First-principles data

InGa2Al2N5 in I4mm, no. 107 by r2SCAN+SOC -> electron band mass 0.56 mₑ
SrCaSn in F-43m, no. 216 by HSEsol -> electron band mass 0.43 mₑ
Ag2ZnIn2S5 in Cm, no. 8 by DFT-r2SCAN -> electron band mass 0.14 mₑ
ZrPt4S5Se5 in Cm, no. 8, 2D sheet, 2 layers by r2SCAN+D3(BJ) -> electron band mass 0.75 mₑ
Ca4Tl4S4BrCl3 in R3m by vdW-DF-C09 -> electron band mass 1.44 mₑ
Al2Se2S in P1, no. 1 by DFT-HSE06 -> electron band mass 0.38 mₑ
VGeO4 in I41md, no. 109 by DFT-HSE06 (remark: doubtful) -> electron band mass 2.34 mₑ
Cd4Hf3SnO12 in P-1, no. 2 by DFT-PBEsol -> electron band mass 0.27 mₑ
Pb2Sn6Se7S in Cm, no. 8 by SOGGA -> electron band mass 0.20 mₑ
melilite-type Sr2MgSi2O7 by LMBJ -> electron band mass 0.55 mₑ
MgAl2SnO6 in R3, no. 146 by DFT-PBEsol -> electron band mass 0.36 mₑ
Be3HgTeS3 in R3m, no. 160 by DFT-r2SCAN -> electron band mass 0.22 mₑ
FrLiZnPo2 in I-4m2, no. 119 by DFT-PBEsol -> electron band mass 0.06 mₑ
Ca4AlGa3O10 in C2, no. 5 by N12 -> electron band mass 0.40 mₑ
Cd2SiGeP4 in I-4, no. 82 by DFT-r2SCAN -> electron band mass 0.26 mₑ
CoSb2O3Br2 in P-1, no. 2 by r2SCAN+rVV10 (remark: not the ground state; doubtful) -> electron band mass 4.21 mₑ
BeZnGe2As4 in I-4, no. 82 by WC -> electron band mass 0.20 mₑ
SnSiO4 in Pc by LAK -> electron band mass 0.58 mₑ
Rb2Ag2CdHgSe4 in C222 by mTASK -> electron band mass 0.32 mₑ
SnGeSe4 in P1, no. 1 by DFT-r2SCAN -> electron band mass 1.07 mₑ
In3Al2P3Sb2 in Cm, no. 8 by r2SCAN+rVV10+SOC -> electron band mass 0.10 mₑ
SrGeF in R-3m, no. 166 by WC -> electron band mass 0.07 mₑ
SrAu2SnSe4 in I222, no. 23 by MVS -> electron band mass 0.52 mₑ
Cd6Te5Se in Cm, no. 8 by DFT-PBEsol -> electron band mass 0.05 mₑ